Task: estimate the r2SCAN meta-GGA result for HfN₄NbSc₂ (space group P2/m).
Answer: elastic modulus c11 480 GPa, elastic modulus c12 131 GPa, elastic modulus c13 148 GPa, elastic modulus c22 487 GPa, elastic modulus c23 153 GPa and elastic modulus c33 468 GPa

Q: What does r2SCAN meta-GGA give for BaO₄Sn₃ (space group P6̄2c)?
A: The elastic modulus c11 is 52.3 GPa, the elastic modulus c12 is 30.8 GPa, the elastic modulus c13 is 19.8 GPa, the elastic modulus c33 is 135 GPa and the elastic modulus c44 is 33.9 GPa.

Q: What does r2SCAN meta-GGA give for NiSi₄Zr₄ (space group C2/m)?
A: The elastic modulus c11 is 343 GPa, the elastic modulus c12 is 84.9 GPa, the elastic modulus c13 is 60.3 GPa, the elastic modulus c22 is 259 GPa, the elastic modulus c23 is 110 GPa and the elastic modulus c33 is 300 GPa.

Task: estimate the r2SCAN meta-GGA result for Ba3Sr4Ca5 (space group P-1).
Answer: elastic modulus c11 21.1 GPa, elastic modulus c12 5.2 GPa, elastic modulus c13 4.5 GPa, elastic modulus c22 22.9 GPa, elastic modulus c23 9.7 GPa and elastic modulus c33 21.9 GPa

Task: estimate the r2SCAN meta-GGA result for Lu₂O₅Zr (space group Cmcm).
Answer: elastic modulus c11 247 GPa, elastic modulus c12 125 GPa, elastic modulus c13 100 GPa, elastic modulus c22 269 GPa, elastic modulus c23 95.2 GPa and elastic modulus c33 275 GPa

Task: estimate the r2SCAN meta-GGA result for GeS₅Y₅ (space group C2/m).
Answer: elastic modulus c44 35.4 GPa, elastic modulus c55 58.3 GPa, elastic modulus c66 37.5 GPa, elastic modulus c15 -14.2 GPa, elastic modulus c25 1.2 GPa and elastic modulus c35 17.3 GPa

Q: What does r2SCAN meta-GGA give for BaO₇Te₂Zn (space group Ama2)?
A: The elastic modulus c44 is 28.0 GPa, the elastic modulus c55 is 37.9 GPa and the elastic modulus c66 is 30.7 GPa.

Task: estimate the r²SCAN+rVV10 result for Ba₅SnTe₆ (space group C2/m).
Answer: elastic modulus c44 28.8 GPa, elastic modulus c55 28.8 GPa, elastic modulus c66 19.9 GPa, elastic modulus c15 -12.6 GPa, elastic modulus c25 12.4 GPa and elastic modulus c35 -0.1 GPa